Computed values

r2SCAN+rVV10 run on Zn2SiO4 in the amorphous state, reaction Zn-O + HF → Zn-F + H-O of one molecule with one Zn-O bond, at one 2.01 Å bond picked for a low transition state, with the attacked Zn bonded to 4 O, and the leaving O to 1 Si and 3 Zn at angles of 106°, 112° and 113° to the bond, in the product (remark: a learned potential made the glass; other bonds change too; the molecule falls apart with no barrier) finished: internuclear distance r between the attacked zinc and the leaving oxygen = 3.74 Å, separation between the Zn under attack and the incoming molecule's F = 1.85 Å, distance between the F of the molecule and the transferred H = 1.32 Å, distance d(O–H) between the leaving and transferred atoms = 1.04 Å